Calculated properties

In2CS (space group R3m, no. 160); DFT (LDA) (remark: doubtful: it includes the strain energy of another functional's geometry); formation energy: 0.25 eV per atom
NbMo2S6 (space group Cm); PBE+D3(BJ); volume: 17.3 Å³ per atom
HfZrGe2O8 (space group I-4), neutral Zr-on-Ge antisite (site 2 of 2), 24-atom cell; DFT (LDA); theoretical widest gap near the Fermi level: 3.850 eV; theoretical gap between filled and empty levels: 3.850 eV
Fe3Co2Ni3 (space group Pm, no. 6); DFT (PBEsol); density: 8.994 g/cm³; mean distance to the nearest neighbour: 2.437 Å; lattice constant a: 4.915 Å; lattice constant b: 4.037 Å; lattice constant c: 4.929 Å; β of the conventional cell: 119.4 °